Computed values

Formula; Functional; Remark; log Keq at 25 °C
reaction [Ge(OH)4] + Cl⁻ + H⁺ ⇌ [GeCl(OH)3] + H2O in aqueous solution; r2SCAN-D4/SMD//B3LYP-D4 with no outer waters and a literature proton hydration energy; not checked against measurements, and ωB97M-V/SMD's mean absolute error on binding constants is 8.1 log units; 4.9